Computed values

With r²SCAN+rVV10, we obtain for a slab model of the orthorhombic Pca21 HfO₂ (001) surface (free-standing, 6 cation layers) (polar axis: c, biaxial strain: +1.5%, adsorbates: none, face labels: by as-cut polarization) (remark: not checked against measurements) a relative energy of the identically strained bulk counterpart (unstrained monoclinic P21/c bulk taken as zero) of 67.4 meV per cation.
With ωB97M-V/SMD//B3LYP-D4 with 12 explicit outer waters and a learned potential's vibrations, we obtain for the aqueous conversion of [Cu(SO4)(OH)(H2O)4]⁻ (octahedral, doublet, ligand bound by 1 sulfuryl O) to [Cu(SO4)(OH)(H2O)3]⁻ (square pyramidal, doublet, ligand bound by 1 sulfuryl O) (balanced by liquid water; ligand, in any protonation state: sulfate) (remark: not checked against measurements; unsure by about 10 kJ/mol) a standard Gibbs free energy change at 25 °C of 6.0 kJ/mol.
With optB86b-vdW, we obtain for a bilayer of WSSe (Se-W-S from the bottom) on MoSe2 midway between AbA BcB and AbA CaC stacking (stacking written from the bottom layer up, anion sites capitalized, lattice mismatch fully accommodated by strain) (remark: not checked against measurements) a ΔV (top vacuum − bottom vacuum) of -683.9 mV.
Calculations on an O atom (neighbours Ga at 1.86 Å (which has 4 O), Zn at 2.02 Å (4 O), In at 2.19 Å (5 O), In at 2.26 Å (6 O); 2.57 Å from the defect) at an O vacancy (charge 0; the missing O was bonded to 2 In, 1 Ga and 1 Zn; nearest metals In at 2.1 Å, Zn at 2.2 Å, In at 2.3 Å, Ga at 2.4 Å and Zn at 3.3 Å) in a-InGaZnO₄ with r²SCAN with a full core hole (remark: such values missed their lab check; a learned potential made the glass) yield a defect-induced shift of the same atom's O K-edge onset of -0.22 eV and a ΔE_centroid (O K-edge XAS, relative to the same atom without the defect) of 0.01 eV.
Calculations on a free-standing (110) film of 8 cation layers cut from monoclinic (P21/c) ZrO2 (bare) with one-shot HSE06 on r²SCAN+rVV10 orbitals and geometries (remark: this method missed its lab check; the k-mesh can miss a band edge) yield a depth of the bulk valence band maximum below the average of the two surface vacuum levels of 6.81 eV.
With r²SCAN+rVV10//rev-vdW-DF2, we obtain for the reaction RuO(cod)* → RuO* + cod* on Ru(0001) (cod: 1,5-cyclooctadiene) (remark: this method puts whole depositions too far uphill) a reaction energy relative to isolated adsorbed species, without coadsorbate interactions of 0.17 eV.
Calculations on SiCl adsorbate on Mo₅Si₃(110), Si-terminated with r²SCAN+rVV10//rev-vdW-DF2 (remark: the same calculation in rev-vdW-DF2 missed its lab check) yield an energy of formation from SiH₄(g), HCl(g) and H₂(g) of -1.48 eV.
Calculations on MoCl5 adsorbed on a full inhibitor layer of acetic acid (bound by AcOH + OH* → C2H3O2* + H2O; 3.8 per nm²), less one molecule per cell, on disordered RuO2 layer on Ru(0001), with 3.8 OH per nm² (a model of ruthenium's native oxide) (1.57 nm² cell) with rev-vdW-DF2//r²SCAN+rVV10 (remark: not checked against measurements; its electronic state is in doubt; one patch of a glass that a learned potential made; the reference layer relaxed to a lower form) yield a ΔE_ads for the molecularly adsorbed state (negative = stable) of -1.60 eV.
With r²SCAN+rVV10, we obtain for SiCl₄(ads) on bare β-phase Si₃N₄(0001) (coverage 0.67 per nm², reacted: split into SiCl3 (on N and Si) and Cl (on Si), 1 Si-Cl bond opened) (remark: not checked against measurements; the surface is metastable, as it has a lower form; other products may be lower) an adsorption energy of the reacted state relative to the gas-phase molecule (negative if exothermic) of -3.32 eV.
Calculations on reacted SF6 (split into F3S (with no bond to the surface) and 3 × F (on Cu)) on pristine copper (111) substrate (surface coverage 1.14 nm⁻²) with r²SCAN on r²SCAN+rVV10 geometries (remark: other products may be lower) yield a work function of the adsorbate-covered surface of 4.77 eV.
Calculations on MoO2Cl2 adsorbed on a full inhibitor layer of HCOOH (bound by HCOOH → CHO2* + ½ H2; 5.6 per nm²), less one molecule per cell, on TiN (100), bare (1.78 nm² periodic slab model) with optB88-vdW//r²SCAN+rVV10 (remark: not checked against measurements) yield a ΔE_ads for the molecularly adsorbed state (negative = stable) of -1.92 eV.
With r²SCAN+rVV10, we obtain for the etch step (*O)3SiF + CF2(g) → (*O)2SiF-CF2-*O (CF2 inserting into the Si-O back bond) on amorphous SiO₂ with a surface OH density of 4.1 nm⁻² (at a site with one Si that starts bonded to F at 1.56, O at 1.61, O at 1.62 and O at 1.63 Å, whose 1.61 Å bond breaks, 1.45 nm² cell) (remark: this method missed its lab check on barriers; one patch of a glass that a learned potential made; one site of one small amorphous model; the surface is metastable, as it has a lower form) a barrier height ΔE‡ above the adsorbed pre-reaction complex of 0.55 eV, an energy of the transition state with respect to the infinitely separated reactants of 0.07 eV and a reverse barrier of 0.78 eV.
Calculations on the gas-phase dissociative electron attachment e⁻ + Si(CH2tBu)F3 → SiF3⁻ + CH2tBu with PBE0-D3(BJ)//ωB97X-D3(BJ) (remark: not checked against measurements) yield a 0 K thermochemical threshold energy of 1.78 eV.
With r2SCAN, we obtain for a Ga atom (bonded to 4 O; 2.94 Å from the defect) at an O vacancy (charge +2; the missing O was bonded to 2 In, 1 Ga and 1 Zn; nearest metals In at 2.3 Å, In at 2.3 Å, Zn at 2.5 Å, Ga at 2.9 Å and In at 3.3 Å) in a-In–Ga–Zn–O with cation ratio In:Ga:Zn = 5:1:3 (remark: such values missed their lab check; a learned potential made the glass; the structure isn't a minimum in HSE06; includes a lasting rearrangement of the glass; the sign means little, as η is near 1) a ⁷¹Ga quadrupole coupling constant (C_Q) of 21.9 MHz and an EFG asymmetry parameter η of 1.
Calculations on the reaction Ru(tmm)(CO)3 → C7H5O3Ru* + H* (by C-H scission; Ru(tmm)(CO)3 = tricarbonyl(trimethylenemethane)ruthenium) at a full inhibitor layer of 3-hexyne (bound by hexyne → C6H9* + ½ H2; 3.4 per nm²) on clean (110) surface of tungsten (1.48 nm² periodic slab model) with r²SCAN+rVV10 (remark: not checked against measurements) yield an energy change of reaction from isolated reactants to adsorbed products of 1.49 eV.
With rev-vdW-DF2, we obtain for the reaction Al(N(CH3)2)3* → Al(N(CH3)2)2* + N(CH3)2* on Al/Rh-terminated RhAl(110) precovered with 12.4 F per nm² (periodic surface cell of 1.77 square nanometres) (remark: the layer has a lower arrangement that the search missed; the surface itself rearranges; the layer rearranges into a lower form than its reference; may include a further rebuilding of the surface) a d_TS(Al-N), breaking bond of 2.52 Å, a magnitude of the TS imaginary frequency with the slab atoms held fixed of 37 cm^-1, a net charge on the adsorbate at the saddle point (Bader partitioning) of 0.34 e and an E_ZPE(TS) − E_ZPE(IS) of -0.03 eV.
With r2SCAN, we obtain for Ta at the Σ7 (321)[-111] symmetric tilt grain boundary in bcc Mo (areal solute density 1/0.93 nm⁻²) (remark: only its sign was checked against measurements) a ΔW_sep per solute atom (Rice-Wang), as-cleaved solute site, negative for embrittlement of 0.23 eV and a ΔW_sep per unit area, no solute redistribution after cleavage of 0.04 J/m².
With rev-vdW-DF2, we obtain for a double O substitution at adjacent upper and lower Se sites of an isolated 2H-WSe₂ monolayer a thermodynamically stable charge state with the Fermi level at mid-gap of 0.00 e.
Calculations on a single Au adatom on Si(100)-(2×1), with one Cl on each dimer atom with HSE06+D3(BJ)//r²SCAN+rVV10 (remark: the same calculation in r2SCAN+rVV10 missed its lab check on metal adatoms; it lies within the top layers, so is no ordinary adatom) yield an adsorption energy relative to the free atom (negative = bound) of -1.742 eV.
With LAK on r²SCAN geometries, we obtain for an In atom (bonded to 5 O; 2.99 Å from the defect) at interstitial H (charge +1; as a hydroxyl; nearest metals In at 2.6 Å, In at 2.7 Å, In at 2.9 Å, In at 3.0 Å and In at 3.2 Å) in non-crystalline In-Zn oxide of metal composition In:Zn = 5:1 (remark: such values missed their lab check, which had only other elements; a learned potential made the glass) an indium-115 quadrupolar coupling C_Q of 296 MHz.
With ωB97M-V/C-PCM//B3LYP-D4, we obtain for aqueous Si-N bond rupture in the Si(NHSiH₃)(OSiH₃)(OH)-NHSiH₃ cluster model of Si oxynitride with OH⁻ as the etching species (1 M etchant, 3 more waters treated explicitly, associative channel) (remark: this method missed its lab check; in ωB97M-V/SMD it lies below a neighboring minimum, so is no barrier from that side) a ΔG‡ for Si-N bond cleavage via TS3 measured from the separated reactants at 25 °C of 27.9 kJ/mol.
Calculations on interstitial N in beta-Ga2O3 in C2/m (net spin 0 μB at charge +3 and 1 μB at charge +2, in a metastable form at charge +3) with HISS (remark: the same atoms are lower as another defect; the host also self-traps holes; such values missed their lab check) yield a vertical photoionization energy for hole emission from charge state +3 of 3.48 eV.
Calculations on rutile TiO₂ ((110) film at +2% biaxial strain, space group Ima2) with HSE06 on r²SCAN+rVV10 geometries (remark: not checked against measurements) yield a theoretical E_gap of 3.45 eV.
With rev-vdW-DF2, we obtain for an adlayer of CoCp on Al/Co-terminated CoAl(110) (periodic surface cell of 0.91 square nanometres) (remark: not checked against measurements; the program warned about an electronic state) an average formation energy per adsorbate with respect to solid Co, CH₄ gas and H₂ gas, 2.2 adsorbates/nm² of 4.91 eV.